Crystal; Space group; System; Method; Remark; Surface energy [J/m²]
wurtzite aluminum monophosphide(11-20) surface; -; 3.9 Å thick film; PBE+rVV10L; doubtful: it includes the strain energy of another functional's geometry; 0.8
AuRuGe2(100) surface; Pmn21; 3.7 Å thick film; DFT-LDA; doubtful: it includes the strain energy of another functional's geometry; 1.2
Zn2MgTe3(11-20) surface; P3m1; 4.4 Å thick film; DFT-LDA; doubtful: it includes the strain energy of another functional's geometry; 0.3
RuCoNa2O4(010) surface; C2/m; 7.6 Å thick film; r2SCAN meta-GGA; doubtful: it includes the strain energy of another functional's geometry; 1.3